Relaxed structures from a DFT study of the reaction H2O* → OH* + H* on Rh(211) precovered with 1.7 (EtCp) per nm²

They can include metastable forms and reference structures, such as a clean host or a free molecule. Learned potentials proposed many of the starting structures, and made any amorphous part.

A slab (C21H27Rh120), relaxed in rev-vdW-DF2 with the first 60 atoms held:
168
Lattice="13.4753 0 0 -2.6951 13.2031 0 0 0 25" pbc="T T F"
Rh 6.738 0 6
Rh -0.27 1.32 6
Rh 6.199 2.641 6
Rh -0.808 3.961 6
Rh 5.66 5.281 6
Rh -1.347 6.601 6
Rh 5.121 7.922 6
Rh -1.887 9.242 6
Rh 4.582 10.562 6
Rh -2.426 11.883 6
Rh 2.156 0.44 6.778
Rh 8.624 1.76 6.778
Rh 1.617 3.081 6.778
Rh 8.085 4.401 6.778
Rh 1.078 5.721 6.778
Rh 7.546 7.042 6.778
Rh 0.539 8.362 6.778
Rh 7.007 9.682 6.778
Rh 0 11.002 6.778
Rh 6.468 12.323 6.778
Rh 11.05 0.88 7.556
Rh 4.043 2.2 7.556
Rh 10.511 3.521 7.556
Rh 3.504 4.841 7.556
Rh 9.972 6.161 7.556
Rh 2.965 7.482 7.556
Rh 9.433 8.802 7.556
Rh 2.426 10.122 7.556
Rh 8.894 11.443 7.556
Rh 1.887 12.763 7.556
Rh 0 0 8.334
Rh 6.468 1.32 8.334
Rh -0.539 2.641 8.334
Rh 5.929 3.961 8.334
Rh -1.078 5.281 8.334
Rh 5.39 6.601 8.334
Rh -1.617 7.922 8.334
Rh 4.851 9.242 8.334
Rh -2.156 10.562 8.334
Rh 4.312 11.883 8.334
Rh 8.894 0.44 9.112
Rh 1.887 1.76 9.112
Rh 8.355 3.081 9.112
Rh 1.347 4.401 9.112
Rh 7.816 5.721 9.112
Rh 0.808 7.042 9.112
Rh 7.277 8.362 9.112
Rh 0.27 9.682 9.112
Rh 6.738 11.002 9.112
Rh -0.269 12.323 9.112
Rh 4.312 0.88 9.89
Rh 10.78 2.2 9.89
Rh 3.773 3.521 9.89
Rh 10.241 4.841 9.89
Rh 3.234 6.161 9.89
Rh 9.702 7.482 9.89
Rh 2.695 8.802 9.89
Rh 9.163 10.122 9.89
Rh 2.156 11.443 9.89
Rh 8.624 12.763 9.89
Rh 6.717 0 10.661
Rh 13.188 1.324 10.663
Rh 6.182 2.64 10.66
Rh 12.657 3.96 10.662
Rh 5.65 5.275 10.66
Rh 12.113 6.597 10.669
Rh 5.101 7.918 10.66
Rh 11.575 9.238 10.654
Rh 4.563 10.558 10.659
Rh 11.033 11.878 10.655
Rh 2.126 0.437 11.398
Rh 8.595 1.767 11.417
Rh 1.601 3.1 11.42
Rh 8.07 4.385 11.416
Rh 1.065 5.712 11.425
Rh 7.524 7.026 11.397
Rh 0.516 8.358 11.424
Rh 6.986 9.676 11.385
Rh -0.024 10.983 11.415
Rh 6.444 12.33 11.391
Rh 11.044 0.903 12.2
Rh 4.039 2.214 12.198
Rh 10.512 3.521 12.192
Rh 3.506 4.845 12.185
Rh 9.979 6.14 12.204
Rh 2.963 7.489 12.213
Rh 9.433 8.787 12.18
Rh 2.425 10.118 12.185
Rh 8.887 11.452 12.176
Rh 1.888 12.755 12.191
Rh 13.454 0.002 13.03
Rh 6.466 1.324 13.033
Rh 12.93 2.648 13.024
Rh 5.926 3.971 13.037
Rh 12.392 5.272 13.028
Rh 5.388 6.611 13.025
Rh 11.852 7.924 13.034
Rh 4.852 9.247 13.04
Rh 11.304 10.56 13.035
Rh 4.313 11.874 13.03
Rh 8.876 0.401 13.679
Rh 1.858 1.726 13.667
Rh 7.789 5.752 13.683
Rh 0.78 7.035 13.67
Rh 7.256 8.372 13.693
Rh 6.718 10.99 13.691
Rh -0.312 12.34 13.672
Rh 8.298 3.073 13.817
Rh 0.197 9.69 13.832
Rh 1.299 4.382 13.887
Rh 4.264 0.872 14.399
Rh 3.241 6.148 14.439
Rh 9.646 7.512 14.418
Rh 9.1 10.115 14.412
Rh 2.081 11.449 14.447
Rh 8.571 12.716 14.41
Rh 10.711 2.161 14.482
Rh 3.728 3.476 14.482
Rh 10.169 4.835 14.481
Rh 2.618 8.8 14.467
C 8.397 3.109 15.966
C 1.255 3.646 15.97
C 1.234 5.078 16.012
C 0.346 9.815 15.992
H 0.379 3.003 16.077
H 5.991 5.548 16.079
H 0.333 5.679 16.136
H 7.353 2.907 16.235
H 5.489 0.554 16.323
C 9.453 2.114 16.257
C 2.625 3.21 16.311
C 9.007 4.427 16.264
H 11.267 6.982 16.259
C 1.392 8.808 16.262
H -0.695 9.633 16.286
C 0.984 11.124 16.272
C 2.584 5.566 16.35
H 9.229 1.083 16.537
H 8.407 5.292 16.546
C 2.628 9.48 16.546
C 10.666 2.807 16.579
C 10.391 4.253 16.615
C 3.431 4.38 16.552
H 1.142 7.794 16.572
C 2.38 10.93 16.571
H 0.401 12.002 16.557
H 2.829 2.23 16.748
H 4.313 11.798 16.81
H 2.723 6.451 16.981
H 3.499 9.035 17.035
H 11.522 2.367 17.095
C 5.613 5.582 17.115
H 5.098 6.547 17.239
C 5.573 0.124 17.349
H 5.221 3.45 17.258
H 12.286 4.925 17.32
C 10.996 6.668 17.288
C 3.319 11.869 17.286
C 4.681 4.403 17.39
C 11.223 5.17 17.473
H 9.945 6.948 17.464
H 6.468 5.569 17.808
H 4.6 0.24 17.851
H 6.31 0.736 17.891
H 11.614 7.251 17.989
H 3.451 11.488 18.318
H 4.365 4.431 18.453
H 11.012 4.903 18.529
